Al2B3As3Sb2 (Imm2) by HISS (remark: doubtful) -> calculated smallest direct gap 0.406 eV
ordered Cd0.75Zn0.25S0.5Te0.5 (P3m1), at p = 4.5 GPa by HSE06 -> calculated smallest direct gap 1.033 eV
P2S3 (R-3m) by MN12-SX -> calculated smallest direct gap 0.731 eV
KPt2Se3 (R-3m) by SCAN -> calculated smallest direct gap 1.170 eV
K2Mg3SnP4 (C222) by optB88-vdW -> calculated smallest direct gap 1.352 eV
Li2PbGeS3Se (Cm), +1% isotropic strain within the (010) plane by HSE06 -> calculated smallest direct gap 3.021 eV
2H-WS2, +2% strain applied along the [11-20] axis by optB88-vdW -> calculated smallest direct gap 1.627 eV; vs experimental value: unstrained WS2 (P63/mmc): smallest direct gap = 2.0 eV (300 K, A exciton transition energy, exciton binding not added)
AlB2N3 (P3m1) by MN12-SX -> calculated smallest direct gap 5.933 eV